Crystal, System, Method, Remark, "Si 2p3/2 binding energy (referenced to the vacuum level of the adsorbate-free surface, calibrated to one measured line) [eV]", Si 2p3/2 core-level shift with respect to the substrate line [eV]
pristine p(2×2)-reconstructed Si(100) with buckled dimers, "surface Si atom (bonded to 3 Si, and to C of the adsorbate; 0.5 Å below the adsorbate-free surface's top heavy atom) beside intact adsorbed CO, areal coverage of 0.85 per square nanometer", HSE06 ΔSCF on r2SCAN+rVV10 geometries, -, 105.15, 0.85
"dehydrated amorphous SiO2 with strained, exposed Si sites and 1.4 free OH/nm²", "surface Si atom (bonded to 4 O, and to O of the adsorbate; 1.5 Å below the adsorbate-free surface's top heavy atom) beside intact adsorbed acetic acid, areal coverage of 0.69 per square nanometer", HSE06 ΔSCF on r2SCAN+rVV10 geometries, "its lab check passed, but had no case like this; one small patch, and a learned potential made the glass; the surface is metastable, as it has a lower form; at best metastable, as a reacted form is lower", 109.79, 0.94